VAu intermetallic (space group P4/nmm) by PBEsol → single-crystal elastic constant C12 192.5 GPa, single-crystal elastic constant C13 170.4 GPa, single-crystal elastic constant C33 234.5 GPa, single-crystal elastic constant C44 65.22 GPa, largest atomic spin magnetic moment 0.366 μB, Voigt-Reuss-Hill Poisson ratio ν_VRH 0.393